α-cristobalite SiO2(101) with 4.9 single silanols per nm², band of the Si-O stretch of OH bonded to Si (mixed with the motion of the slab's own bonds; one mode per cell) at the reacting site after the step O-MoCl3(OH)* + H2O → O-MoCl2(OH)2* + HCl (earlier: MoCl5 binds at O-H and loses Cl as HCl, then H2O replaces the grafted group's Cl with OH, releasing HCl), 1.6 nm² cell
functional: rev-vdW-DF2
remark: the product may have lower forms
mean bond distance of the stretching bonds: 1.635 angstrom